Relaxed structures from a DFT study of interstitial As in Bi3SbTe6 (R-3m)

They can include metastable forms and reference structures, such as a clean host or a free molecule. Learned potentials proposed many of the starting structures, and made any amorphous part.

A periodic cell (AsBi36Sb12Te72, charge +1), relaxed in r2SCAN+rVV10:
121
Lattice="-4.3691 -12.6126 10.4233 -13.1074 2.5225 10.4233 -13.1074 -2.5225 -10.4233" pbc="T T T"
Te -15.336 -3.814 -6.689
Te -17.443 -2.595 -3.77
Te -13.046 -2.577 -3.815
Te -15.335 -6.291 -3.743
Te -8.719 -2.64 -3.702
Bi -19.643 -1.271 -2.074
Bi -15.227 -1.231 -2.13
Bi -15.309 -8.85 -2.044
Bi -13.1 -5.093 -2.028
Sb -8.729 -5.078 -1.978
Sb -17.471 -5.045 -2.048
Bi -10.916 -1.376 -2.014
Bi -6.557 -1.279 -1.994
Te -17.391 -0.021 -0.09
Te -15.293 -11.36 -0.007
Te -17.485 -7.564 -0.04
Te -13.111 -7.614 0.03
Te -21.825 -7.548 0.02
Te -24.022 -3.785 -0.001
Te -19.645 -3.778 -0.035
Te -10.926 -3.775 0.007
Te -6.564 -3.782 0.042
Te -15.27 -3.746 -0.047
Te -21.825 -0.023 -0.047
Te -13.082 -0.024 0.005
Te -8.748 -0.007 0.027
Te -4.373 0.003 0.013
Te -8.783 -7.545 0.065
Sb -17.591 -10.144 1.861
Bi -15.28 -6.161 1.889
Bi -19.669 -13.878 2.04
Bi -15.283 -13.923 1.974
Bi -21.885 -10.091 2.038
Bi -19.645 -6.272 2.007
Bi -26.209 -2.539 2.037
Sb -21.835 -2.531 1.978
Bi -17.474 -2.511 1.993
Sb -13.098 -2.49 2.018
Sb -4.369 -2.514 2.016
Bi -13.047 -10.294 2.118
Bi -24.022 -6.278 2.061
Bi -10.943 -6.322 2.061
Bi -6.591 -6.283 2.097
Bi -8.739 -2.532 2.086
Te -12.985 -12.839 3.727
Te -17.444 -12.53 3.675
Te -19.648 -8.871 3.669
Te -10.795 -8.925 3.701
Te -21.813 -4.952 3.729
Te -17.463 -4.979 3.734
Te -13.143 -4.969 3.726
Te -23.948 -1.311 3.709
Te -19.697 -1.31 3.697
Te -15.24 -1.306 3.735
Te -21.83 -12.604 3.801
Te -6.629 -8.871 3.766
Te -24.082 -8.848 3.756
Te -26.192 -5.026 3.824
Te -8.781 -5.038 3.841
Te -4.379 -4.954 3.766
Te -10.997 -1.296 3.763
Te -6.489 -1.291 3.751
Te -16.053 -8.467 3.86
As -13.977 -9.669 4.747
Te -4.38 -7.577 6.616
Te -21.823 -7.536 6.641
Te -8.737 -0.002 6.608
Te -24.092 -11.314 6.661
Te -19.55 -11.276 6.66
Te -15.314 -11.295 6.675
Te -10.91 -11.325 6.719
Te -6.643 -11.328 6.689
Te -26.204 -7.64 6.692
Te -8.783 -7.629 6.706
Te -23.941 -3.769 6.708
Te -19.713 -3.758 6.735
Te -15.251 -3.75 6.739
Te -11.004 -3.748 6.714
Te -6.499 -3.745 6.675
Te -13.129 -0.083 6.702
Te -17.5 -0.01 6.652
Te -13.119 -7.496 6.755
Te -17.542 -7.555 6.861
Bi -21.865 -10.072 8.349
Sb -26.215 -10.103 8.397
Sb -8.775 -10.102 8.389
Bi -4.378 -10.086 8.379
Bi -24.014 -6.332 8.391
Bi -6.554 -6.308 8.363
Bi -17.486 -2.498 8.428
Sb -13.121 -2.514 8.437
Bi -8.74 -2.495 8.377
Bi -15.327 1.249 8.393
Bi -10.916 1.244 8.37
Bi -13.107 -10.065 8.499
Sb -17.536 -10.036 8.478
Bi -19.72 -6.27 8.495
Bi -10.912 -6.254 8.461
Bi -15.309 -6.243 8.523
Te -23.971 -8.866 10.385
Te -19.618 -8.865 10.412
Te -10.937 -8.828 10.44
Te -6.596 -8.848 10.386
Te -15.296 -1.258 10.447
Te -13.11 2.512 10.411
Te -15.305 -8.821 10.475
Te -17.504 -5.018 10.505
Te -13.1 -5.018 10.485
Bi -23.951 -11.441 12.345
Sb -21.798 -7.604 12.427
Bi -19.616 -11.377 12.469
Bi -15.303 -11.342 12.489
Bi -10.913 -11.341 12.479
Bi -17.469 -7.566 12.519
Sb -13.106 -7.551 12.462
Bi -15.283 -3.752 12.512
Te -21.838 -10.057 14.124
Te -17.481 -10.101 14.25
Te -13.106 -10.017 14.173
Te -15.226 -6.332 14.193
Te -15.235 -8.8 17.106

A periodic cell (AsBi36Sb12Te72, charge +3), relaxed in r2SCAN+rVV10 with forces of up to 0.10 eV/Å left:
121
Lattice="-4.3691 -12.6126 10.4233 -13.1074 2.5225 10.4233 -13.1074 -2.5225 -10.4233" pbc="T T T"
Te -13.113 -2.53 -10.386
Te -15.355 -3.815 -6.607
Te -13.093 -2.518 -3.855
Te -15.341 -6.288 -3.781
Te -17.472 -2.581 -3.778
Te -8.71 -2.576 -3.792
Sb -17.492 -5.077 -2.089
Bi -13.097 -5.055 -2.109
Sb -8.725 -5.065 -2.108
Bi -15.289 -1.254 -2.106
Bi -10.923 -1.264 -2.098
Bi -15.303 -8.851 -2.042
Bi -6.571 -1.26 -2.047
Bi -19.649 -1.248 -2.043
Te -15.292 -3.788 -0.054
Te -10.892 -3.798 -0.068
Te -19.666 -11.355 0.036
Te -15.291 -11.353 0.008
Te -21.854 -7.57 0.036
Te -17.473 -7.566 0.018
Te -13.094 -7.559 -0.016
Te -19.651 -3.783 0.013
Te -6.533 -3.796 0.012
Te -21.837 -0.002 0.006
Te -8.743 -0.005 0.013
Te -4.387 0 0.025
Te -24.014 -3.776 0.078
Sb -13.127 -2.549 1.643
Sb -17.467 -10.095 2.035
Bi -13.101 -10.086 2.036
Bi -15.351 -6.331 1.994
Bi -10.847 -6.33 1.995
Bi -17.491 -2.556 2.009
Bi -8.641 -2.643 1.954
Bi -19.666 -13.862 2.083
Bi -15.275 -13.853 2.064
Bi -21.835 -10.104 2.083
Bi -24.02 -6.302 2.115
Bi -19.656 -6.317 2.07
Bi -6.54 -6.332 2.055
Bi -26.204 -2.516 2.118
Sb -21.825 -2.502 2.092
Sb -4.355 -2.523 2.134
Te -13.09 -4.939 3.635
Te -15.188 -1.302 3.634
Te -10.994 -1.305 3.604
Te -15.346 -8.852 3.745
Te -10.858 -8.859 3.736
Te -21.859 -12.624 3.85
Te -17.479 -12.554 3.771
Te -13.093 -12.601 3.812
Te -24.083 -8.872 3.816
Te -19.607 -8.873 3.775
Te -6.623 -8.874 3.768
Te -8.719 -5.069 3.808
Te -21.838 -4.986 3.796
Te -17.474 -5.044 3.8
Te -4.395 -5.002 3.808
Te -23.968 -1.282 3.794
Te -19.688 -1.291 3.756
Te -6.531 -1.328 3.79
Te -26.216 -5.048 3.87
As -12.89 -2.398 5.193
Te -19.597 -11.297 6.63
Te -15.322 -11.301 6.626
Te -21.823 -7.56 6.6
Te -17.443 -7.605 6.638
Te -13.087 -7.581 6.628
Te -4.381 -7.582 6.631
Te -23.945 -3.759 6.628
Te -19.666 -3.739 6.64
Te -17.48 0.014 6.633
Te -24.075 -11.308 6.672
Te -10.853 -11.313 6.68
Te -6.614 -11.326 6.714
Te -26.201 -7.625 6.678
Te -8.746 -7.636 6.713
Te -6.515 -3.755 6.695
Te -8.726 0.006 6.65
Te -15.184 -3.724 6.794
Te -10.995 -3.736 6.816
Te -13.098 -0.092 6.815
Sb -17.483 -10.078 8.318
Bi -19.649 -6.304 8.349
Sb -26.216 -10.083 8.405
Bi -21.846 -10.073 8.37
Bi -13.112 -10.115 8.376
Sb -8.74 -10.105 8.433
Bi -4.368 -10.094 8.413
Bi -24.011 -6.32 8.371
Bi -15.262 -6.331 8.385
Bi -6.571 -6.345 8.405
Bi -17.477 -2.49 8.393
Bi -10.955 -6.446 8.497
Bi -8.7 -2.465 8.459
Bi -15.413 1.303 8.487
Bi -10.834 1.296 8.463
Sb -13.111 -2.519 8.768
Te -21.827 -12.609 10.411
Te -17.468 -12.588 10.356
Te -24.02 -8.825 10.416
Te -19.643 -8.811 10.407
Te -15.29 -8.809 10.437
Te -21.82 -5.043 10.41
Te -17.458 -5.042 10.432
Te -10.93 -8.854 10.451
Te -13.115 -5.069 10.498
Te -15.312 -1.259 10.499
Bi -19.628 -11.269 12.405
Bi -15.342 -11.207 12.38
Sb -21.84 -7.557 12.429
Bi -24.001 -11.319 12.478
Bi -17.485 -7.543 12.483
Bi -15.283 -3.783 12.542
Bi -10.946 -11.368 12.551
Sb -13.096 -7.557 12.559
Te -17.49 -10.07 14.232
Te -21.83 -10.025 14.159
Te -13.146 -10.042 14.217
Te -15.26 -6.357 14.238
Te -15.23 -8.803 17.124

A periodic cell (AsBi36Sb12Te72, charge +3), relaxed in r2SCAN+rVV10:
121
Lattice="-4.3691 -12.6126 10.4233 -13.1074 2.5225 10.4233 -13.1074 -2.5225 -10.4233" pbc="T T T"
Te -15.319 -3.725 -6.766
Te -15.317 -6.263 -3.735
Te -10.872 -6.264 -3.695
Te -8.775 -2.592 -3.742
Te -13.091 -2.513 -3.677
Te -17.389 -2.555 -3.636
Bi -15.301 -8.878 -2.065
Bi -6.564 -1.3 -2.131
Sb -8.781 -5.086 -2.011
Sb -17.457 -5.041 -2.045
Bi -19.659 -1.254 -2.029
Bi -13.145 -5.166 -1.889
Bi -10.862 -1.196 -1.935
Bi -15.249 -1.249 -1.676
Te -4.405 -0.017 -0.073
Te -15.284 -11.356 -0.019
Te -17.463 -7.573 0.038
Te -13.109 -7.59 0.017
Te -8.735 -7.565 0.033
Te -21.817 -7.544 -0.017
Te -24.005 -3.769 -0.009
Te -19.637 -3.78 0.016
Te -10.923 -3.778 0.038
Te -6.522 -3.757 0.04
Te -21.824 -0.005 0.016
Te -15.302 -3.836 0.08
Te -17.493 0.003 0.079
Bi -19.693 -13.881 1.694
Sb -17.518 -9.914 1.885
Sb -4.44 -2.545 1.933
Bi -15.217 -13.976 1.953
Bi -21.813 -10.038 1.977
Bi -24.031 -6.273 2.021
Bi -26.164 -2.538 2.01
Sb -21.813 -2.546 2.018
Bi -13.142 -10.135 2.121
Bi -19.658 -6.254 2.064
Bi -10.889 -6.297 2.078
Bi -6.55 -6.302 2.063
Bi -17.475 -2.539 2.128
Sb -13.072 -2.513 2.101
Bi -8.734 -2.534 2.074
Bi -15.275 -6.289 2.165
Te -17.527 -12.586 3.609
Te -21.79 -12.608 3.713
Te -24.065 -8.856 3.735
Te -19.606 -8.852 3.724
Te -4.363 -4.957 3.733
Te -23.954 -1.315 3.73
Te -6.484 -1.286 3.731
Te -13.158 -12.641 3.848
Te -15.383 -8.884 3.775
Te -10.885 -8.874 3.766
Te -6.607 -8.865 3.77
Te -26.2 -5.023 3.806
Te -21.857 -4.986 3.765
Te -13.087 -4.983 3.817
Te -8.732 -5.044 3.839
Te -19.74 -1.309 3.806
Te -15.235 -1.296 3.806
Te -10.964 -1.288 3.801
Te -17.488 -5.06 3.883
As -19.329 -13.805 5.214
Te -10.855 -11.309 6.637
Te -6.586 -11.31 6.633
Te -21.832 -7.601 6.643
Te -13.094 -7.552 6.6
Te -8.732 -7.605 6.632
Te -4.348 -7.553 6.556
Te -6.468 -3.704 6.633
Te -13.073 -0.063 6.641
Te -17.467 -0.024 6.571
Te -8.675 0.011 6.58
Te -24.068 -11.315 6.694
Te -15.331 -11.304 6.719
Te -26.185 -7.626 6.675
Te -17.461 -7.648 6.711
Te -19.725 -3.769 6.699
Te -15.221 -3.743 6.675
Te -10.949 -3.733 6.675
Te -19.567 -11.407 6.789
Sb -8.751 -10.079 8.331
Bi -4.353 -10.074 8.316
Bi -6.55 -6.289 8.288
Bi -15.3 1.232 8.31
Bi -10.879 1.238 8.302
Sb -26.235 -10.083 8.402
Bi -13.081 -10.054 8.374
Bi -24.003 -6.342 8.408
Bi -19.667 -6.337 8.414
Bi -15.274 -6.303 8.377
Bi -10.935 -6.298 8.377
Bi -17.474 -2.532 8.379
Sb -13.104 -2.528 8.399
Bi -8.713 -2.495 8.36
Bi -21.925 -10.071 8.465
Sb -17.375 -10.055 8.51
Te -13.087 -12.604 10.425
Te -24.023 -8.841 10.434
Te -15.291 -8.839 10.414
Te -10.898 -8.821 10.408
Te -6.532 -8.765 10.35
Te -17.469 -5.044 10.431
Te -13.091 -5.038 10.418
Te -15.277 -1.25 10.4
Te -17.416 -12.584 10.517
Te -19.658 -8.834 10.471
Bi -10.886 -11.342 12.444
Bi -19.625 -11.318 12.549
Sb -21.826 -7.556 12.47
Bi -17.462 -7.558 12.489
Sb -13.047 -7.522 12.47
Bi -15.266 -3.751 12.461
Bi -24.04 -11.34 12.573
Bi -15.242 -11.306 12.56
Te -21.847 -10.022 14.225
Te -13.044 -10.006 14.198
Te -15.214 -6.321 14.173
Te -17.451 -10.068 14.287
Te -15.197 -8.787 17.058
Te -17.434 -10.103 20.777

A periodic cell (AsBi18Sb6Te36, charge +3), relaxed in r2SCAN+rVV10 with forces of up to 0.21 eV/Å left:
61
Lattice="-4.3691 -2.5225 -10.4233 8.7383 5.045 -10.4233 0 -15.1351 0" pbc="T T T"
Bi 4.42 0.017 -19.162
Sb 4.327 -7.51 -18.78
Te 4.429 -2.431 -17.164
Te 2.27 1.221 -17.216
Te 4.352 -9.991 -17.105
Te 2.24 -6.309 -17.043
As 4.451 0.105 -15.688
Te 0.037 -5.023 -14.284
Te -0.009 -12.663 -14.156
Te 2.27 -8.845 -14.229
Te 6.504 -8.82 -14.219
Te 4.375 -5.125 -14.168
Te 2.152 -1.206 -14.077
Te 6.499 -1.228 -14.055
Te 4.309 2.466 -14.09
Bi 0.058 -7.563 -12.587
Bi -2.219 -11.29 -12.517
Sb 4.422 -7.624 -12.515
Bi -2.136 -3.772 -12.518
Sb -0.085 -15.08 -12.408
Bi 2.113 -11.316 -12.381
Bi 2.188 -3.855 -12.445
Bi 6.55 -3.851 -12.415
Bi 6.623 3.788 -12.448
Bi 4.296 -0.041 -12.166
Te -2.127 -6.348 -10.536
Te -2.193 -13.852 -10.419
Te -0.007 -10.089 -10.424
Te 4.387 -10.111 -10.428
Te 2.188 -6.326 -10.403
Te 6.55 -6.308 -10.423
Te -0.007 -2.523 -10.422
Te 8.722 -2.501 -10.427
Te 6.546 1.256 -10.432
Te 2.14 -13.839 -10.308
Te 4.36 -2.584 -10.337
Sb 0.131 -5.165 -8.498
Bi -2.212 -16.271 -8.417
Bi -2.148 -8.851 -8.437
Bi 6.554 -8.767 -8.423
Bi 6.498 -1.266 -8.393
Sb 4.291 2.449 -8.435
Bi -0.061 -12.608 -8.268
Bi 2.225 -8.895 -8.338
Bi 4.374 -5.114 -8.276
Bi 2.13 -1.292 -8.328
Te -2.185 -3.849 -6.778
Te 0.018 -7.529 -6.697
Te 2.101 -3.865 -6.66
Te 4.356 0.057 -6.651
Te -0.046 -15.155 -6.568
Te 2.258 -11.412 -6.629
Te -2.275 -11.34 -6.617
Te 4.383 -7.619 -6.558
Te -0.014 -10.038 -3.865
Te 2.261 -13.814 -3.775
Te 2.114 -6.253 -3.804
Te 0.004 -2.59 -3.783
Bi 0.015 -12.535 -2.141
Sb 0.058 -4.993 -2.013
Te 0.005 -15.066 -0.092

A periodic cell (AsBi18Sb6Te36, atomic moments summing to 0.6 μB), relaxed in r2SCAN+rVV10 with forces of up to 0.11 eV/Å left:
61
Lattice="-4.3691 -2.5225 -10.4233 8.7383 5.045 -10.4233 0 -15.1351 0" pbc="T T T"
Sb 4.416 -7.568 -18.906
Bi 4.355 0.011 -18.771
Te 2.382 -6.355 -17.212
Te 2.124 -13.884 -17.077
Te 4.391 -9.992 -17.103
Te 4.389 -2.503 -16.974
Te 4.35 -12.584 -14.251
Te 0.762 -5.441 -14.328
Te 0.02 -12.684 -14.181
Te 2.137 -1.247 -14.169
Te 6.608 -1.214 -14.197
Te 2.252 -8.848 -14.119
Te 6.487 -8.761 -14.15
Te 4.473 -5.071 -14.143
Bi 2.202 -11.378 -12.459
Bi -2.158 -11.347 -12.472
Bi -2.333 -3.764 -12.517
Bi 6.636 -3.754 -12.487
Bi 4.382 0.033 -12.484
Bi 6.451 -11.304 -12.418
Sb 4.389 -7.553 -12.407
Sb 0.036 0.012 -12.395
Bi 0.02 -7.657 -12.34
Bi 2.343 -3.704 -12.345
Te -2.103 -13.886 -10.452
Te -0.012 -2.555 -10.458
Te -4.32 -10.073 -10.424
Te 0.001 -10.124 -10.356
Te 4.32 -10.003 -10.397
Te 8.658 -10.047 -10.358
Te -2.227 -6.31 -10.448
Te 2.186 -6.288 -10.371
Te 6.517 -6.259 -10.392
Te 4.453 -2.479 -10.389
Te 2.201 1.253 -10.419
Te 6.54 1.302 -10.426
Bi 2.144 -1.279 -8.465
Sb 4.399 -12.569 -8.42
Bi 6.539 -8.795 -8.356
Sb -0.042 -5.106 -8.449
Bi -2.187 -1.268 -8.358
Bi 6.64 -1.202 -8.383
Bi 0.012 -12.638 -8.329
Bi -2.188 -8.826 -8.348
Bi 2.189 -8.815 -8.297
Bi 4.361 -5.061 -8.345
Te -2.229 -11.388 -6.658
Te -2.135 -3.812 -6.667
Te 2.046 -3.815 -6.678
Te 4.386 0.113 -6.736
Te 2.261 -11.381 -6.638
Te -0.018 -7.484 -6.635
Te 0.019 -0.022 -6.603
Te 4.348 -7.536 -6.543
As 3.008 -1.758 -4.679
Te 0.041 -10.082 -3.829
Te 2.174 -13.762 -3.674
Te 2.136 -6.236 -3.734
Te -0.199 -2.565 -3.699
Bi -0.016 -12.54 -2.003
Sb -0.002 -5.029 -1.994

A periodic cell (AsBi18Sb6Te36, charge +2, atomic moments summing to 0.6 μB), relaxed in r2SCAN+rVV10 with forces of up to 0.19 eV/Å left:
61
Lattice="-4.3691 -2.5225 -10.4233 8.7383 5.045 -10.4233 0 -15.1351 0" pbc="T T T"
Bi 4.463 0.037 -18.985
Sb 4.321 -7.538 -18.745
Te 2.15 1.217 -17.245
Te 4.359 -10.047 -17.103
Te 4.418 -2.501 -17.144
Te 2.241 -6.32 -17.043
As 3.943 -0.345 -15.354
Te 0.048 -5.049 -14.258
Te -0.024 -12.67 -14.155
Te 2.28 -8.809 -14.214
Te 6.489 -8.823 -14.226
Te 4.402 -5.102 -14.177
Te 1.832 -1.349 -14.208
Te 4.31 2.421 -14.176
Te 6.649 -1.168 -14.042
Bi -2.204 -11.313 -12.497
Bi 2.186 -11.349 -12.462
Bi 0.071 -7.57 -12.533
Sb 4.417 -7.583 -12.466
Bi -2.141 -3.765 -12.516
Bi 6.604 -3.796 -12.459
Bi 6.613 3.788 -12.478
Bi 2.218 -3.905 -12.424
Sb -0.151 -15.012 -12.302
Bi 4.451 -0.003 -12.193
Te 4.378 -10.092 -10.457
Te 2.119 -13.871 -10.421
Te -2.218 -13.849 -10.44
Te -4.361 -10.076 -10.403
Te 0.018 -10.098 -10.419
Te -2.085 -6.301 -10.437
Te 2.223 -6.328 -10.42
Te 6.563 -6.286 -10.438
Te 4.379 -2.574 -10.372
Te -0.01 -2.524 -10.442
Te 6.567 1.254 -10.438
Bi -2.081 -8.871 -8.469
Bi -2.16 -16.371 -8.374
Sb 4.307 -12.631 -8.449
Bi 6.536 -8.778 -8.449
Sb 0.037 -5.07 -8.439
Bi 2.145 -1.295 -8.382
Bi 6.499 -1.286 -8.394
Bi -0.029 -12.643 -8.315
Bi 2.219 -8.869 -8.341
Bi 4.355 -5.112 -8.305
Te 2.251 -11.405 -6.651
Te 0.027 -7.503 -6.684
Te -2.101 -3.819 -6.736
Te 4.329 0.072 -6.704
Te -2.24 -11.365 -6.642
Te 4.392 -7.609 -6.573
Te 2.147 -3.82 -6.648
Te -0.007 -0.026 -6.584
Te 0.005 -10.044 -3.869
Te 2.216 -13.816 -3.756
Te 2.158 -6.256 -3.787
Te 0.021 -2.605 -3.772
Bi -0.03 -12.56 -2.125
Sb 0.128 -5.032 -2
Te 0 -15.109 -0.087

A periodic cell (AsBi18Sb6Te36, charge -1), relaxed in r2SCAN+rVV10 with forces of up to 0.11 eV/Å left:
61
Lattice="-4.3691 -2.5225 -10.4233 8.7383 5.045 -10.4233 0 -15.1351 0" pbc="T T T"
Bi 4.221 -0.065 -18.916
Sb 4.386 -7.518 -18.841
Te 2.041 -13.918 -17.156
Te 4.396 -9.938 -17.158
Te 2.293 -6.347 -17.072
Te 4.372 -2.496 -17.027
Te 5.809 1.693 -17.032
Te 6.57 -8.834 -14.274
Te 0.025 -12.67 -14.184
Te 2.266 -8.83 -14.17
Te 4.413 -5.118 -14.202
Te 0.024 -5.039 -14.237
Te 2.131 -1.242 -14.228
Te 6.605 -1.204 -14.197
Te 4.263 -12.595 -14.082
Sb 0.004 -15.129 -12.477
Bi -2.172 -11.318 -12.531
Bi 6.58 -11.318 -12.488
Sb 4.408 -7.562 -12.476
Bi 0.049 -7.537 -12.498
Bi 2.218 -3.806 -12.504
Bi 6.568 -3.747 -12.459
Bi 4.337 -0.058 -12.451
Bi 2.181 -11.34 -12.361
Bi -2.108 -3.715 -12.382
Te -2.17 -13.804 -10.508
Te 2.354 -6.378 -10.545
Te 6.639 -6.346 -10.488
Te 6.493 1.221 -10.479
Te 2.143 -13.894 -10.417
Te -0.056 -10.06 -10.391
Te 4.448 -10.137 -10.44
Te -2.15 -6.279 -10.401
Te 4.405 -2.571 -10.409
Te 0.08 -2.519 -10.385
Bi -2.183 -16.261 -8.513
Bi -0.004 -12.629 -8.399
Sb 4.324 -12.634 -8.403
Bi 2.24 -8.903 -8.395
Bi -2.202 -8.821 -8.394
Bi 6.558 -8.799 -8.42
Sb 0.181 -5.137 -8.443
Bi 4.504 -5.1 -8.386
Bi 2.197 -1.27 -8.383
Bi 6.565 -1.256 -8.363
Te 0.116 -7.574 -6.757
Te 2.307 -3.872 -6.752
Te -2.239 -11.371 -6.669
Te 2.231 -11.392 -6.655
Te 4.395 -7.612 -6.605
Te 0.011 -0.026 -6.638
Te 4.389 0.067 -6.641
As -0.731 -4.45 -6.02
Te 0.003 -10.059 -3.852
Te 2.134 -6.231 -3.77
Te 2.29 1.285 -3.793
Te 0.12 -2.512 -3.664
Bi 0.007 -12.586 -2.134
Sb 0.037 -4.966 -1.99
Te 0.014 -15.122 -0.039
Te 0.007 -7.525 -0.007

A periodic cell (AsBi18Sb6Te36, atomic moments summing to 0.6 μB), relaxed in r2SCAN+rVV10 with forces of up to 0.10 eV/Å left:
61
Lattice="-4.3691 -2.5225 -10.4233 8.7383 5.045 -10.4233 0 -15.1351 0" pbc="T T T"
Bi 4.238 -0.052 -18.902
Sb 4.387 -7.527 -18.839
Te 4.397 -9.954 -17.152
Te 2.049 -13.913 -17.144
Te 2.284 -6.35 -17.085
Te 4.369 -2.486 -17.027
Te 5.839 1.681 -16.962
Te 6.579 -8.835 -14.281
Te 0.033 -5.041 -14.258
Te 0.017 -12.657 -14.185
Te 2.248 -8.817 -14.176
Te 4.412 -5.11 -14.217
Te 2.133 -1.231 -14.215
Te 4.256 -12.566 -14.065
Te 6.573 -1.214 -14.113
Sb 0.011 -15.117 -12.479
Bi -2.179 -11.314 -12.517
Bi 6.577 -11.308 -12.476
Sb 4.419 -7.559 -12.505
Bi 0.039 -7.533 -12.495
Bi 2.217 -3.805 -12.504
Bi 6.582 -3.793 -12.464
Bi 2.158 -11.318 -12.365
Bi -2.111 -3.739 -12.432
Bi 4.301 -0.015 -12.425
Te 2.363 -6.38 -10.562
Te -2.166 -13.823 -10.487
Te 6.65 -6.354 -10.493
Te 2.135 -13.876 -10.404
Te -4.36 -10.061 -10.424
Te -0.065 -10.055 -10.386
Te 4.435 -10.109 -10.435
Te -2.146 -6.263 -10.392
Te 4.4 -2.553 -10.418
Te 0.06 -2.524 -10.419
Te 6.502 1.249 -10.441
Bi -2.173 -16.275 -8.493
Sb 0.228 -5.106 -8.496
Bi -0.015 -12.617 -8.377
Sb 4.32 -12.625 -8.398
Bi 2.25 -8.893 -8.413
Bi -2.212 -8.811 -8.396
Bi 6.561 -8.82 -8.41
Bi 4.512 -5.102 -8.437
Bi 2.207 -1.254 -8.389
Bi 6.57 -1.258 -8.368
Te 0.113 -7.564 -6.761
Te 2.344 -3.859 -6.764
Te -2.24 -11.362 -6.662
Te 2.229 -11.373 -6.65
Te 4.383 0.07 -6.658
Te 4.399 -7.594 -6.63
Te 0.013 -0.025 -6.627
As -0.735 -4.612 -6.032
Te 0.013 -10.061 -3.86
Te 2.119 -6.235 -3.756
Te 2.301 1.28 -3.8
Te 0.059 -2.56 -3.7
Bi 0.031 -12.598 -2.15
Sb 0.027 -4.997 -1.963
Te 0.032 0.011 -0.042

A periodic cell (AsBi36Sb12Te72, atomic moments summing to 0.6 μB), relaxed in r2SCAN+rVV10:
121
Lattice="-4.3691 -12.6126 10.4233 -13.1074 2.5225 10.4233 -13.1074 -2.5225 -10.4233" pbc="T T T"
Te -15.351 -3.815 -6.651
Te -15.34 -6.263 -3.761
Te -17.473 -2.575 -3.753
Te -13.091 -2.508 -3.835
Te -8.706 -2.538 -3.758
Bi -15.304 -8.833 -2.061
Bi -13.081 -5.033 -2.07
Sb -8.734 -5.034 -2.081
Bi -19.694 -1.262 -2.071
Bi -10.931 -1.272 -2.059
Sb -17.475 -5.043 -2.024
Bi -15.277 -1.258 -2.048
Bi -6.601 -1.237 -1.922
Te -10.772 -3.859 -0.143
Te -19.726 -3.806 -0.054
Te -19.661 -11.34 0.018
Te -15.29 -11.345 -0.003
Te -21.842 -7.553 0.01
Te -17.475 -7.564 -0.01
Te -13.08 -7.578 -0.05
Te -15.263 -3.778 -0.013
Te -6.51 -3.813 -0.004
Te -13.115 -0.021 0.02
Te -17.458 -15.105 0.051
Bi -10.813 -6.368 1.947
Bi -17.598 -2.578 1.904
Sb -17.462 -10.074 2.022
Bi -13.097 -10.092 2.021
Bi -24.036 -6.29 2.046
Bi -19.642 -6.295 2.044
Bi -15.285 -6.314 1.989
Sb -12.926 -2.646 1.982
Sb -21.894 -2.515 2.011
Bi -8.638 -2.538 2.024
Sb -4.35 -2.511 2.044
Bi -19.666 -13.84 2.082
Bi -15.264 -13.84 2.063
Bi -21.845 -10.083 2.05
Bi -6.536 -6.304 2.054
Bi -26.214 -2.527 2.06
Te -12.981 -5.135 3.642
Te -15.335 -8.861 3.73
Te -10.841 -8.865 3.706
Te -10.859 -1.356 3.707
Te -19.786 -1.318 3.673
Te -21.856 -12.588 3.846
Te -13.087 -12.589 3.817
Te -17.464 -12.527 3.77
Te -24.099 -8.856 3.759
Te -19.603 -8.851 3.755
Te -6.628 -8.865 3.755
Te -8.726 -5.062 3.788
Te -26.215 -5.045 3.827
Te -21.847 -4.976 3.751
Te -17.444 -5.03 3.773
Te -4.374 -4.989 3.765
Te -23.977 -1.282 3.766
Te -6.494 -1.294 3.778
Te -16.094 -0.82 3.872
As -13.912 -2.025 4.396
Te -21.819 -7.554 6.541
Te -17.411 -7.666 6.627
Te -13.095 -7.572 6.624
Te -4.377 -7.565 6.601
Te -23.936 -3.729 6.619
Te -19.612 -3.742 6.569
Te -8.764 0.01 6.594
Te -24.087 -11.305 6.653
Te -19.577 -11.31 6.653
Te -15.325 -11.317 6.661
Te -10.862 -11.314 6.71
Te -6.624 -11.315 6.703
Te -26.205 -7.622 6.656
Te -8.743 -7.619 6.678
Te -15.232 -3.791 6.717
Te -11.012 -3.746 6.67
Te -6.498 -3.744 6.664
Te -13.136 -0.003 6.763
Te -17.557 0.078 6.824
Bi -21.84 -10.064 8.338
Bi -23.992 -6.301 8.335
Bi -19.635 -6.277 8.261
Bi -8.778 -2.523 8.337
Sb -26.227 -10.083 8.393
Sb -17.471 -10.115 8.39
Bi -13.117 -10.078 8.388
Sb -8.762 -10.074 8.417
Bi -4.385 -10.068 8.382
Bi -15.306 -6.35 8.409
Bi -10.953 -6.309 8.387
Bi -6.562 -6.308 8.376
Bi -17.505 -2.547 8.416
Bi -10.925 1.28 8.409
Sb -13.136 -2.526 8.458
Bi -15.323 1.309 8.498
Te -19.637 -8.766 10.35
Te -21.757 -5.043 10.308
Te -26.22 -12.6 10.425
Te -21.858 -12.593 10.37
Te -24.022 -8.812 10.384
Te -10.932 -8.816 10.447
Te -17.466 -5.077 10.433
Te -13.109 -5.053 10.442
Te -10.953 -1.27 10.414
Te -13.164 -12.568 10.491
Te -8.767 -12.572 10.495
Te -15.298 -8.848 10.463
Te -15.288 -1.266 10.454
Bi -19.68 -11.19 12.349
Bi -24.058 -11.315 12.423
Sb -21.832 -7.517 12.384
Bi -15.312 -11.329 12.49
Bi -10.93 -11.313 12.508
Bi -17.465 -7.58 12.502
Sb -13.108 -7.561 12.469
Bi -15.277 -3.776 12.477
Te -21.874 -9.93 14.089
Te -13.142 -10.012 14.224
Te -15.25 -6.337 14.202
Te -17.535 -10.106 14.259
Te -15.245 -8.787 17.099
